Calculations on the aqueous oxidation of the Ge-Si bond of GeH(SiH3)2-SiH3 (a cluster model of SiGe) by H2O2 with HF (3 further explicit waters, etchant at 1 mol/L, its parts already together, multistep oxidation) with ωB97M-V/C-PCM//B3LYP-D4 (remark: this method missed its lab check; ωB97M-V's barriers for Ge and SiGe are far above those from measured etch rates) yield a Gibbs energy barrier at 25 °C (largest rise from the reactants or any minimum reached first) of 135.8 kJ/mol and a log10 of the Eyring rate per bond in s⁻¹ (25 °C, 1 mol/L of preassociated etchant) of -11.0.
Calculations on a Ti-on-Zr substitution in monoclinic ZrO₂ (total spin moment of 1 μB in the +1 charge state and 0 μB in the 0 charge state) with DD-r2SCAN (remark: the same atoms are lower as another defect; the host also self-traps holes; such values missed their lab check) yield a vertical photoionization energy (hole release from charge +1) of 2.25 eV.
Calculations on the SiH₃CH₃* → SiH₂CH₃* + H* step on Si-terminated CoSi₂(111) at a CO precoverage of 3.6 nm⁻² (1.12 nm² of surface per periodic cell) with harmonic transition-state theory on rev-vdW-DF2 (remark: this method missed its lab check on clean surfaces' barriers) yield a log10 of the forward rate constant in s⁻¹ (200 °C) of 6.5, a log10 of the forward rate constant in s⁻¹ (300 °C) of 7.5, a log10 of the forward rate constant in s⁻¹ (400 °C) of 8.2 and a log10 of the backward rate constant in s⁻¹ (300 °C, per site at unit coverages) of 5.0.
Calculations on an O atom (bonded to 1 Ta at 2.10 Å and 3 Hf at 2.12 to 2.34 Å; 2.6 Å from the defect's centre; 2.0 Å into the amorphous HfO2 from the electrode's outer plane) at an O vacancy (2.0 Å into the amorphous HfO2 from the electrode's outer plane) in a stack of amorphous HfO2 between TaN(001) electrodes with 4.8 more O per nm² with r2SCAN ΔSCF (remark: atoms' shifts narrowly missed their lab check; one small model of the interface; the stack has a lower, rebuilt form; includes a wider rearrangement of the stack; atoms move off their sites; the oxide's binding energies are probably too high) yield a core-level O 1s binding energy (from the Fermi level, calibrated to one measured line) of 531.09 eV.
With DFT (r2SCAN), we obtain for Reᵢ diffusion in tetragonal Ti₂N in P4₂/mnm (remark: not checked against measurements; a lower, disordered structure isn't counted) a migration barrier (along [001]) of 0.25 eV, a migration barrier (in all three dimensions) of 1.03 eV and a solution energy at the highest saddle (against bulk Re) of 6.28 eV.
Calculations on an O atom (neighbours Ga at 1.85 Å (which has 4 O), Zn at 1.93 Å (4 O), Zn at 1.96 Å (4 O); 3.1 Å from the defect) at an O vacancy (charge 0; the missing O was bonded to 4 Zn; nearest metals Zn at 1.6 Å, Zn at 1.7 Å, Zn at 1.9 Å, Zn at 2.4 Å and Zn at 3.1 Å) in non-crystalline Ga-Zn oxide of metal composition Ga:Zn = 1:5 with HSE06 ΔSCF on r2SCAN geometries (remark: not checked against measurements; a learned potential made the glass) yield a core-level O 1s binding-energy shift (relative to its element's mean in the defect-free film) of -0.16 eV.
With r2SCAN+rVV10, we obtain for a slab model of the orthorhombic Pbcn Hf₀.₅Zr₀.₅O₂ (011) surface (free-standing, 8 cation layers) (indexed using lattice parameters 4.9, 5.7 and 5.2 Å, alternating planes of hafnium and zirconium, uptake of 2 H₂O per 38 Å² cell on each face) (remark: not checked against measurements; it may have no barrier to the lower form; sensitive to the arrangement of H; only metastable) a spacing between cation layers 1 and 2 (counted from the face with the higher vacuum level) of 1.808 Å, a spacing between cation layers 2 and 3 (counted from the face with the higher vacuum level) of 1.926 Å, a spacing between cation layers 3 and 4 (counted from the face with the higher vacuum level) of 1.937 Å, a spacing between cation layers 4 and 5 (counted from the face with the higher vacuum level) of 1.895 Å, a spacing between cation layers 5 and 6 (counted from the face with the higher vacuum level) of 1.924 Å and a spacing between cation layers 6 and 7 (counted from the face with the higher vacuum level) of 1.908 Å.
Calculations on one Sn atom on suspended single-layer 1H-WSe₂ with a vacancy cluster of one W plus three nearest-neighbour Se atoms, cut from the top face with RPBE on r2SCAN+rVV10 geometries (remark: the same calculation in r2SCAN+rVV10 missed its lab check) yield an energy relative to an adatom on the pristine sheet (at its deepest site) of -1.96 eV.
Calculations on a surface O atom (bonded to H and 3 La; 0.5 Å above the adsorbate-free surface's top heavy atom) beside reacted H2S (split into SH (on La) and H (on O)) on bare hexagonal La₂O₃(0001) surface (areal coverage of 0.83 per square nanometer) with HSE06 ΔSCF on r2SCAN+rVV10 geometries (remark: its lab check passed, but had no case like this; other products may be lower; a little less sure, as it converged slowly) yield a core-level O 1s binding energy (from the vacuum level of the adsorbate-free surface, calibrated to one measured line) of 536.08 eV.
With DFT (r2SCAN), we obtain for diffusion of the pair of substitutional Mg and a vacancy on Si sites along the (131) twin boundary in C54 TiSi2 (with a the shortest axis and c the longest) (remark: not checked against measurements) a segregation energy from the same defect in bulk TiSi2 (negative if bound) of -1.77 eV.
With DFT (PBEsol), we obtain for hexagonal CdSe in P6₃mc (hexagonal wurtzite, tensile loading parallel to [2-1-10], cell otherwise free to deform) (remark: not checked against measurements) an engineering tensile strain at the peak stress of 20 %.
With PBEsol on HSE06 geometries, we obtain for the S–Mg complex (S(O)–Mg(Si)) in α-quartz SiO₂ (charge +1, spin 1/2, about C1 symmetry, nucleus: O with 2 Si at 1.61 to 1.64 Å, 3.01 Å from the atom with the most spin) (remark: this charge is never the stable one) an isotropic ¹⁷O hyperfine coupling a of -14.8 MHz, an axial ¹⁷O hyperfine coupling b (A∥ = a + 2b) of -2.41 MHz, a quadrupole coupling eQVzz/h of ¹⁷O of -5.49 MHz and a net spin on the atom (in its Voronoi cell) of 0.018 electrons.
Calculations on a free-standing 0.75 nm thick (101) film of tetragonal W₂N in I4₁/amd (12-atomic-layer slab, W-terminated on both sides, each cut 0.94 Å above the next N/W layer, transport along [010] at 300 K) with PBEsol + non-self-consistent spin-orbit coupling on rescaled r2SCAN geometries (remark: not checked against measurements; functionals differ widely on its moments) yield a ballistic conductance per width of 5.18 G₀/nm, a ballistic conductance per cross-sectional area of 0.534 ×10¹⁵ S/m², a ratio to the bulk's ballistic conductance per area of 0.601 and a ratio to the bulk's conductivity (at the same constant relaxation time) of 0.411.
With r2SCAN+rVV10, we obtain for NH₂ on hydroxylated α-Al₂O₃(1-102) (4.1 terminal OH, 4.1 bridging OH per nm²) (molecularly adsorbed at 0.82 per nm²) a deformation energy of the surface of 0.40 eV, a deformation energy of the adsorbate of 0.06 eV, an interaction energy of the deformed adsorbate and surface of -2.24 eV, a nonlocal dispersion term of the adsorption energy of -0.16 eV, a zero-point energy change on adsorption of 0.16 eV and a highest harmonic wavenumber of the adsorbate of 3584 cm-1.
With HSE06-D3(BJ)//r2SCAN+rVV10, we obtain for the reaction Hf* + 4 F* + C2H6(g) → Hf vacancy + HfF3(C2H5)(g) + HF(g) at a top Hf atom (originally bonded to 6 F) on amorphous-state HfOF₂ (simulation cell with a 1.39 nm² cross-section parallel to the surface) (remark: r2SCAN+rVV10 missed its lab check on which materials etch; one site of one small amorphous model) an overall reaction energy per atom removed of 4.78 eV.
With rev-vdW-DF2, we obtain for the reaction CH3OH* → CH2OH* + H* on Ru(0001) precovered with 1.9 chd per nm² (1.59 nm² cell, chd: 1,3-cyclohexadiene) a C-H distance in the transition state (breaking bond) of 1.47 Å, a magnitude of the transition state's imaginary frequency (rigid slab) of 984 cm-1, a net Bader charge on the adsorbate in the transition state of -0.18 e and a zero-point correction to the forward barrier of -0.16 eV.
Calculations on a Cr-on-C substitution in orthorhombic Si₂CN₄ in Aea2 with DFT (r2SCAN) (remark: this charge state isn't settled) yield a Bader charge of the Cr atom (defect charge -1) of 1.61 e.
Calculations on the Ge–B complex (Ge(Si)–B(C)) in 4H-SiC in P6₃mc (charge-state-specific ground-state geometry) with hybrid DFT (HSE06) (remark: the spin is unsure; not checked against measurements) yield a transition level above valence band (+1/0) of 0.19 eV, a pressure coefficient of the transition level's height above the valence band (+1/0) of 1 meV/GPa and a pressure coefficient of the transition level's depth below the conduction band (+1/0) of 1 meV/GPa.
With r2SCAN+rVV10, we obtain for an O atom (in CH2O2; bonded to C, and to Si of the surface) of reacted HCOOH (inserted into a surface Si-Si bond) on (NH₂ + H)/Si(100)-(2×1) (one pair per dimer, all NH₂ on one side of the row) (areal coverage of 0.85 per square nanometer) (remark: other products may be lower) a bond length O-C of 1.39 Å, a bond length O-Si (to the surface) of 1.67 Å and a height above the adsorbate-free surface's top heavy atom of -0.5 Å.
Calculations on B on Al's site next to a vacancy of Al in wurtzite AlN in P63mc (charge -1, spin 1, about C1 symmetry, nucleus: Al with 4 N at 1.87 to 1.95 Å, 1.95 Å from the atom with the most spin) with DD-PBE0 on HSE06 geometries yield a net spin on the atom (in its Voronoi cell) of 0.002 electrons.
With ωB97X-D3(BJ), we obtain for the reactant complex of the gas-phase ligand exchange MoOF4 + Al(N(CH3)2)3 → MoO(N(CH3)2)F3 + Al(N(CH3)2)2F (multiplicity: singlet) a Mo-F distance (bond that the reaction breaks) of 1.84 Å, a Mo-F Mayer bond order (bond that the reaction breaks) of 0.97, a Al-N distance (bond that the reaction breaks) of 1.94 Å, a Al-N Mayer bond order (bond that the reaction breaks) of 0.58, a Mo-N distance (bond that the reaction forms) of 2.19 Å and a Mo-N Mayer bond order (bond that the reaction forms) of 0.67.
With LAK on r2SCAN geometries, we obtain for an O atom (neighbours Ga at 1.84 Å (which has 4 O), Ga at 1.87 Å (4 O), Ga at 1.88 Å (4 O); 2.55 Å from the defect) at an O vacancy (charge 0; the missing O was bonded to 3 Ga; nearest metals Ga at 1.4 Å, Ga at 1.7 Å, Ga at 2.4 Å, Ga at 3.5 Å and In at 3.6 Å) in amorphous In-Ga-Zn-O (In:Ga:Zn = 1:4:1) (remark: such values missed their lab check; a learned potential made the glass) a quadrupole coupling C_Q of ¹⁷O of 5.28 MHz and a field-gradient asymmetry η of 0.30.
Calculations on the reaction Si-H + HBr → Si-Br + H2 of one molecule with one Si-H bond in hydrogenated a-Si containing 10 atomic percent hydrogen (represented by H₁₂Si₁₀₈) (one bond (d = 1.5 Å) picked for its low-lying product, attacked Si with 1 H and 3 Si neighbours, leaving H with 1 Si neighbours) with r2SCAN+rVV10 (remark: barely checked against measurements; a learned potential made the glass; probably about 0.2 eV too low, to judge by coupled cluster on molecules) yield an activation barrier (from the molecule's lowest state beside the bond) of 0.67 eV.
Calculations on the ligand transfer F* + SiCl3(CH3) → Cl* + SiFCl2(CH3), which hands Cl to a top In atom (originally bonded to 6 F) on InF₃ (01-12) surface (simulation cell with a 1.17 nm² cross-section parallel to the surface) with r2SCAN+rVV10 (remark: not checked against measurements) yield an adsorption energy before reaction (negative if bound) of -0.57 eV, a reaction energy (from the separated reactants to the separated products) of -0.84 eV, a reaction energy (from the separated reactants to the adsorbed products, before desorption) of -1.16 eV and a desorption energy of the gaseous product of 0.33 eV.